Simulation summary

formula  space group  method  remark  electron effective mass m* [m₀]
Al4GaNAs4  I-4  r2SCAN  doubtful  0.31
ordered Ga0.2Al0.8N  I-4, no. 82  r2SCAN  doubtful  0.38
YSbO3  R3m  vdW-DF-C09  -  0.68
InGaV2O8  C2/m  WC  -  2.68
ordered InAl0.5Ga0.5Se3  P1, no. 1  PBEsol  -  0.13
Al3PAs2  P3m1  SCAN  -  0.32
Ag2AlGaS2Te2  P1  HSE06  -  0.16
ordered In0.75Al0.25Sb0.25P0.75  Pm, no. 6  TASK  -  0.20
ordered In0.2Al0.8P0.2As0.8  R3m, no. 160  r2SCAN  -  0.34
AlVO4 (aluminum vanadate)  Cmcm, no. 63  r2SCAN  doubtful  2.39
ordered Ba1.5Sr0.5ZnPSb  Pm, no. 6  r2SCAN  doubtful: two programs disagree under PBEsol  0.58
RbKCsRhH6  P3m1  LDA  -  0.59
Sr2GeSe3  P-3m1, no. 164  PBEsol  -  0.25
NaAgC2  P4/mmm, no. 123  optB86b-vdW  -  0.36
Ag3Mg2BiO6  C2/m, no. 12  PBEsol  doubtful: the gap is so narrow that the bands may be inverted  0.49
ordered CsSn0.5Ge0.5FBr2  Pm, no. 6  LDA  -  0.57
MgIn2Se2Te2  C2, no. 5  AM05  -  0.15
CsKTeBr4I2  I-4m2, no. 119  LDA  -  0.34
LaInF4  C2/c, no. 15  PBEsol  -  0.60
Sc2In2Ga3N7  R3m  PBEsol  -  0.28
BeInAlS4  I-4, no. 82  mBEEF  -  0.32
Ba2PtSe  P4/mmm, no. 123  r2SCAN  doubtful: two programs disagree under PBEsol  0.33
Al5NAsP2Sb  Cm, no. 8  mTASK  doubtful: the gap is so narrow that the bands may be inverted  0.40
KRhO2  P63/mmc, no. 194  r2SCAN  -  1.26
Bi2OSe2  Cmc21, no. 36  PBEsol  -  0.29
Cs2SrSnTe4  I-42m, no. 121  r2SCAN  -  0.49
RbCd3ZnPAs2  Pmm2, no. 25  HSE06  -  0.18
BaSr2Tl3S3Cl3  Cm  rVV10  -  0.32
MgCdHgS3  Cm, no. 8  PBEsol  -  0.14
CsRb2Au3As2  R-3m, no. 166  HSE06  doubtful  0.34
Cs2SrMg2S4  C2/m  r2SCAN  -  0.32
ordered Mg0.5Zn0.5Se0.25Te0.75  Cm, no. 8  vdW-DF3-opt2  -  0.14